Computed values

At the r2SCAN level, Ca5Bi2O2 [P4/mmm, tetragonal] shows a computed Eg (direct) of 1.026 eV.

At the revPBE0 level, Rb2KNb3O9 [P3m1] shows a computed Eg (direct) of 5.068 eV and a median optical excitation energy of 9.893 eV.

At the HSE06 level, 4H-germanium carbide (-4.5% axial strain along [0001] at fixed cross-section) shows a computed Eg (direct) of 3.708 eV and a mh* (harmonic average over directions) of 0.383 mₑ.

According to optB88-vdW, ScSb3S3Te3 [Pm] has a computed Eg (direct) of 0.616 eV.

According to r²SCAN+D3(BJ), Cs2AuAs [Cmcm, orthorhombic] has a computed Eg (direct) of 1.187 eV.

According to r²SCAN0, Sn3Pt2S7Se3 [P3m1, trigonal] has a computed Eg (direct) of 2.616 eV.

According to B3PW91, Cd2BiSbO6 [R-3, rhombohedral] has a computed Eg (direct) of 4.201 eV and a median optical excitation energy of 8.217 eV.

According to evGW@r²SCAN, C6H10O3 [P32] (at 2 GPa) has a computed Eg (direct) of 8.886 eV.